interstitial H in amorphous InGaZnO4, charge +1, as a hydroxyl whose O is bonded to In at 2.15 Å, In at 2.25 Å, In at 2.51 Å, with the next O 1.83 Å from H by r²SCAN (remark: a learned potential made the glass; this method's wavenumbers just missed their lab check) → harmonic vibrational frequency of the O-H stretch 3241 cm-1, bond length d(O-H) 0.991 Å, net charge on H by Bader partitioning 0.61 e
Cu solute atom at the Σ3 (112) symmetric tilt grain boundary about [1$\bar{1}$0] in fcc Rh, solute concentration at the boundary of 1 atom/0.71 nm² by PBEsol (remark: only its sign in r2SCAN was checked against measurements) → change in Griffith work of interfacial separation per solute atom (Rice-Wang, negative if embrittling), solute at the energetically preferred site on either fracture surface -0.53 eV
gallium arsenide, Fe interstitial ($\mathrm{Fe_{i}}$) by DD-RSH-CAM (remark: a lower state may be missing; a further charge may be stable; this method missed its lab check) → highest stable charge q 2 e, lowest charge state that is stable 0.00 e
H-terminated Ge(100)-(2×1) (one H per dimer atom), etch step (*Ge)GeF3 + HCl(g) → *GeH + GeClF3(g) (HCl breaking the last Ge-Ge back bond; once the site has reacted with 2 HF), in-plane cell area of 1.28 nm² by rev-vdW-DF2//r²SCAN+rVV10 (remark: r2SCAN+rVV10 missed its lab check on barriers; may include the relief of strain in an etched pit; other bonds change too) → activation energy E$_{a}$ of the reverse reaction from an intermediate 0.53 eV
F interstitial in a stack of monoclinic HfO$_{2}$(001) between two Ti$_{3}$AlC(001) electrodes, at a depth of 4.1 Å into the electrode from interface 1, 7.5×10¹³ cm⁻² by r²SCAN (remark: one site in one model; only its sign was checked against measurements) → change in n-type Schottky barrier height, ΔSBH_n (positive with rising EWF) 0.00 eV
silicon nitride (space group P6$_{3}$/m), β-Si$_{3}$N$_{4}$-type phase, under negative hydrostatic pressure by r²SCAN → elastic modulus under equal triaxial loading (3B = 3 × bulk modulus) 765 GPa
ferroelectric lithium niobate (space group R3c), Mo interstitial ($\mathrm{Mo_{i}}$) by r²SCAN → Q$_{Bader}$(Mo), q = 0 1.42 e
pseudomorphic Os/Mo(100) by rev-vdW-DF2 (remark: the same calculation in r2SCAN+rVV10 missed its lab check on wetting) → ΔE per atom for adding monolayer 1 from unstrained bulk metal (< 0 for wetting) 0.03 eV, differential formation energy per atom of monolayer 2 (reference: unstrained bulk metal) 1.13 eV, differential formation energy per atom of monolayer 3 (reference: unstrained bulk metal) 0.84 eV, surface energy change Δγ at 1 ML, with the film metal referenced to its bulk 0.05 J/m^2, adsorption energy per atom of the first monolayer, free-atom reference (positive = exothermic) 8.68 eV, subsurface burial energy of the first monolayer, per atom (negative if burial is favored) 0.39 eV